First-principles data

Crystal & Space group & Case & Functional & Remark & Result & measured \\
\hline
KV5S8 & C2/m & neutral S vacancy (site 1 of 4), 28-atom cell & r²SCAN & - & average outward breathing displacement of the defect's nearest neighbours 0.120 angstrom; maximum atomic displacement in the host lattice 0.176 angstrom & - \\
Ga2ZnTi5(100) slab & I4/mmm & t_film = 6.0 Å & HISS & - & calculated electronic band gap 0.00 eV & - \\
Ni5Fe3(11-20) slab & R3m & t_film = 3.7 Å & r²SCAN & - & near-Fermi-level density of states (DOS, window half-width ≈ 0.2 eV) 0.743 states/eV per atom; electron spin polarization in an energy window around EF -68.11 %; highest spin magnetic moment among all atomic sites 3.217 μ_B & - \\
Ti6CSb2(111) slab & Fm-3m & t_film = 14.3 Å & HSE & - & near-Fermi-level density of states (DOS, window half-width ≈ 0.2 eV) 0.561 states/eV per atom & - \\
AlPtBa2(11-20) slab & R3m & t_film = 8.9 Å & WC & - & vacuum work function 1.92 eV & - \\
TaZrC & - & film with its surfaces parallel to the (110) planes, ~9 Å thick, indexed on the ordered crystal's axes, outermost C replaced by Si & r²SCAN & - & vacuum work function 3.82 eV & - \\
Zn4Pt5Zr & P4/mmm & - & PET-OMAD-S (machine-learned potential) & - & bulk modulus K 180 GPa & - \\
Zn2MgSrF8 & Cmmm & - & WC & doubtful & directional harmonic mean hole mass ⟨1/mh*⟩⁻¹ 2.277 m0 & - \\
NiAs-type AlAs & P6_3/mmc & Hg incorporated on the Al sublattice (Hg_{Al}), 1 of 18 replaced & LDA & doubtful: it includes the strain energy of another functional's geometry & substitution energy E_sub 1.65 eV & - \\
Mg2SeTe & R3m & Bi incorporated on the Se sublattice (Bi_{Se}), 1 of 16 replaced & PET-OMat-S (machine-learned potential) & - & substitution energy E_sub 2.98 eV & - \\
Ge3SiC4 & Pm & Sn substituting for Si, 1 in 4 & r²SCAN & - & a-axis lattice constant 4.638 angstrom; lattice parameter b 2.876 angstrom; cell parameter along the c axis 7.622 angstrom; mean dopant–nearest-neighbour distance 2.246 angstrom; atomic volume change ΔΩ/Ω0 4.053 % & - \\
AgRb5O2Te & P4/mmm & Zn incorporated on the Ag sublattice (Zn_{Ag}), 1 of 4 replaced & SOGGA & - & net spin magnetisation per cell 0.924 μ_B; highest spin magnetic moment among all atomic sites 0.022 μ_B & - \\
GaAgPd2 & - & film with its surfaces parallel to the (110) planes, about 8 Å thick, with copper in place of the outermost silver & BEEF-vdW & - & vacuum work function 4.78 eV & - \\
Ag5Pd2 & C2/m & neutral Pd vacancy (V_{Pd}), calculated in a cell of 28 atoms & MS1 & - & near-Fermi-level density of states (DOS, window half-width ≈ 0.4 eV) 0.288 states/eV per atom & - \\
HgCdSSe(100) slab & Pmn2_1 & t_film = 4.2 Å & r²SCAN & - & surface energy σ 0.23 J m⁻² & - \\
Li5CuO4 & P-1 & (100) surface, 13.2 Å film & HISS & - & calculated direct band gap 3.463 eV & - \\
Pb2CdS3 & Immm & (001) surface, 6.1 Å film & MGGAC & - & calculated electronic band gap 0.26 eV & - \\
SnSi2Ge3 & P-4m2 & neutral Si vacancy (V_{Si}) (site 1 of 2), 24-atom supercell, elemental reference states & rMS-RPBEl & doubtful: it includes the strain energy of another functional's geometry & ΔEf 2.71 eV & - \\
SbNbSe4 & C2/m & sheet, 2 layers & LDA & - & calculated electronic band gap 0.00 eV & - \\
SnCoMn2 & F-43m & - & SCAN+rVV10 & - & near-Fermi-level density of states (DOS, window half-width ≈ 0.4 eV) 0.818 states/eV per atom; electron spin polarization in an energy window around EF -56.52 %; highest spin magnetic moment among all atomic sites 3.396 μ_B & - \\
SnNbS3Se & P3m1 & Sb incorporated on the Sn sublattice (Sb_{Sn}) (next to 6 S), 1 of 6 replaced & optB88-vdW & - & near-Fermi-level density of states (DOS, window half-width ≈ 0.4 eV) 0.415 states/eV per atom & - \\
Cd2ZnTe3 & Cc & (010) surface, 6.7 Å film & r²SCAN & - & ionization potential 5.53 eV & - \\
VCrCsCl6(11-20) slab & P312 & t_film = 6.2 Å & r²SCAN & - & ionization potential 5.47 eV & - \\
Ti8CN3 & P-4m2 & O substituting for N (site 1 of 2), 1 in 6 & optPBE-vdW & - & near-Fermi-level density of states (DOS, window half-width ≈ 0.4 eV) 0.546 states/eV per atom & - \\
L12 SnPt3 & Pm-3m & Ga incorporated on the Sn sublattice (Ga_{Sn}), 1 of 8 replaced & r2SCAN+rVV10 & - & substitution energy E_sub -0.26 eV & - \\
Sn5Pd2Mg4 & P2/m & neutral Mg vacancy (V_{Mg}) (next to 4 Pd), calculated in a cell of 33 atoms & MS1 & - & near-Fermi-level density of states (DOS, window half-width ≈ 0.4 eV) 0.381 states/eV per atom & - \\
gamma′-Co3Ti & - & - & GGA-PBEsol & doubtful: the k-mesh, or the interpolation on it, may be too coarse & a-axis lattice constant 3.548 angstrom & a = 3.613 Å (cubic) \\
MgSc2SnO6 & P-3m1 & - & rigid-ion Morse (force field) & - & bulk modulus K 153 GPa & - \\
Zn2CdMgO4 & P-42m & Al incorporated on the Mg sublattice (Al_{Mg}), 1 of 4 replaced & PBEsol+D3 & doubtful & substitution energy E_sub -0.86 eV & - \\
CuCaO2 & P4/mmm & K incorporated on the Ca sublattice (K_{Ca}), 1 of 8 replaced & r²SCAN & - & a-axis lattice constant 3.831 angstrom; cell parameter along the c axis 3.241 angstrom; doped-site bond distance d_avg, averaged over the 8 nearest neighbours 2.651 angstrom; atomic volume change ΔΩ/Ω0 1.597 % & - \\
YFeF6 & C2/m & sheet, 2 layers & HISS & - & ionization potential 11.60 eV & - \\
IrTiO4(110) slab & I4_1md & t_film = 4.6 Å & GGA-PBEsol & - & surface energy σ 1.47 J m⁻² & - \\